First-principles data

When neutral Ge_Ga in Mn₄GaGe₃ (R3) (32-atom cell) is calculated with GGA-PBEsol, the DOS near E_F (about ±0.4 eV) is 0.757 states/eV per atom, the degree of spin polarisation around E_F is -0.57 %, the net spin magnetic moment per cell is 27.35 Bohr magnetons and the largest local spin magnetic moment μ_spin is 1.923 Bohr magnetons.
When neutral V_Hg in MgSn₂HgTe₄ (P2/m) (32-atom cell) is calculated with HSE, the DOS near E_F (about ±0.4 eV) is 0.227 states/eV per atom.
When Ti substituting for Mo (next to 8 Mo and 4 Ru) in Mo5Ru8Co (Cm) (1 in 15) is calculated with HSE12s, the DOS near E_F (about ±0.4 eV) is 0.768 states/eV per atom.
When TaW₂Mo (Fm3̄m) is calculated with optB88-vdW, the DOS near E_F (about ±0.4 eV) is 0.464 states/eV per atom.
We ran HISS on NbFeB4 (P6/mmm) and found that its DOS near E_F (about ±0.4 eV) is 0.213 states/eV per atom.
We ran r²SCAN on Cd_Ag (5-fold site) in La₂Ag₃InAl₄ (P4̄m2) (1 in 12) and found that its DOS near E_F (about ±0.4 eV) is 0.414 states/eV per atom.
When Ge substituting for Si in SrZnSi (P63/mmc) (1 in 8) is calculated with r²SCAN, the DOS near E_F (about ±0.4 eV) is 0.218 states/eV per atom.
We ran r²SCAN+SOC on HfZrPd₂Ge₄ (P4mm) and found that its DOS near E_F (about ±0.4 eV) is 0.510 states/eV per atom.
When Au₁₂Ag₃Ga (P4/mmm) is calculated with r²SCAN+D3(BJ)+SOC, the DOS near E_F (about ±0.4 eV) is 0.310 states/eV per atom.
When neutral V_Co in SrCoGe₂ (R3̄m) (32-atom cell) is calculated with r²SCAN, the DOS near E_F (about ±0.4 eV) is 0.494 states/eV per atom, the degree of spin polarisation around E_F is -34.92 % and the largest local spin magnetic moment μ_spin is 1.015 Bohr magnetons.
We ran GGA-PBEsol on neutral Au_Nb (site 3 of 6) in Nb₁₃Au₃ (Pmmm) (32-atom cell) and found that its DOS near E_F (about ±0.4 eV) is 1.003 states/eV per atom.
We ran r²SCAN+rVV10 on IrCoPtAl (P4mm) and found that its DOS near E_F (about ±0.4 eV) is 0.571 states/eV per atom, its degree of spin polarisation around E_F is -45.57 % and its largest local spin magnetic moment μ_spin is 2.186 Bohr magnetons.
When LaPdZn2Si (Imm2) is calculated with r²SCAN, the DOS near E_F (about ±0.4 eV) is 0.476 states/eV per atom.
We ran GGA-PBEsol on Y₂Pt₃AlGe₄ (P4̄m2) and found that its DOS near E_F (about ±0.4 eV) is 0.278 states/eV per atom.
When O_C (next to 4 Hf and 2 Zr) in HfZr₂C₃ (I4/mmm) (1 in 15) is calculated with r²SCAN, the DOS near E_F (about ±0.4 eV) is 0.150 states/eV per atom.
When ScTiCu₄GaAl (P4/mmm) is calculated with AM05, the DOS near E_F (about ±0.4 eV) is 0.324 states/eV per atom.
We ran GGA-PBEsol on neutral Scᵢ in Sc₂Rh₅P₂ (P4/mmm) (36-atom cell) and found that its DOS near E_F (about ±0.4 eV) is 0.494 states/eV per atom.
We ran LDA on ZrTi₂VSi₈ (Amm2) and found that its DOS near E_F (about ±0.4 eV) is 0.410 states/eV per atom.
When neutral Alᵢ in Ca₂Zn₄AlGe₃ (P4̄m2) (40-atom cell) is calculated with r²SCAN, the DOS near E_F (about ±0.4 eV) is 0.197 states/eV per atom.
We ran r²SCAN on TiCoSi (P6̄2m) (remark: doubtful: the average over energy may be far from the value at the Fermi level itself, and can even change the other way) and found that its DOS near E_F (about ±0.4 eV) is 0.632 states/eV per atom.
When neutral V_Cu (next to 2 Cu, 4 Pt and 6 Zn) in Pt₂Cu₃Zn₃ (Pmmm) (32-atom cell) is calculated with SOGGA11, the DOS near E_F (about ±0.4 eV) is 0.295 states/eV per atom.
We ran HSE12s on YCu₄Ga₈ (C2/m) and found that its DOS near E_F (about ±0.4 eV) is 0.234 states/eV per atom.
We ran r²SCAN+SOC on Sc₅Se₄S (Immm) and found that its DOS near E_F (about ±0.4 eV) is 0.609 states/eV per atom.
We ran r²SCAN on neutral Ru_W in W₂RuB₂ (P4/mbm) (30-atom cell) and found that its DOS near E_F (about ±0.4 eV) is 0.491 states/eV per atom.
When Zr₃NbN₄ (R3̄m) is calculated with GGA-PBEsol, the DOS near E_F (about ±0.4 eV) is 0.366 states/eV per atom.
When Mg₂La (P6₃/mmc) is calculated with r²SCAN-L, the DOS near E_F (about ±0.4 eV) is 1.063 states/eV per atom.
We ran MS-PBEl on Ir_Ru in Ca₂La₂Ru (P2/m) (1 in 6) and found that its DOS near E_F (about ±0.4 eV) is 0.925 states/eV per atom.
When Ru_Rh (site 2 of 2) in HfNbRh₆ (P6̄m2) (1 in 18) is calculated with HISS, the DOS near E_F (about ±0.4 eV) is 0.571 states/eV per atom.
We ran TM on WTiC₂ (P31m) and found that its DOS near E_F (about ±0.4 eV) is 0.451 states/eV per atom.
When neutral V_Se (site 1 of 4) in Ta₂MoSe₄Te₂ (P3m1) (36-atom cell) is calculated with rVV10 (remark: doubtful: the cells may differ in a second way, such as a distortion that only some of them made, so their differences needn't come from the stated change), the DOS near E_F (about ±0.4 eV) is 0.479 states/eV per atom.
When VMoPd (P4/nmm) is calculated with WC, the DOS near E_F (about ±0.4 eV) is 0.978 states/eV per atom.
When Si_Al (13-fold site) in Ti₂RuNi₂Al₅ (P4/mmm) (1 in 20) is calculated with r²SCAN, the DOS near E_F (about ±0.4 eV) is 0.548 states/eV per atom.